DFT results

| compound | symmetry | system | method | energy relative to the R-3m order with 100% unlike pairs [meV/atom] |
|---|---|---|---|---|
| rhombohedral Ni₅CuSb₂ | R3m, no. 160 | R3m ordering, 25% unlike pairs | MACE-MPA-0 (machine-learned potential) | 64.12 |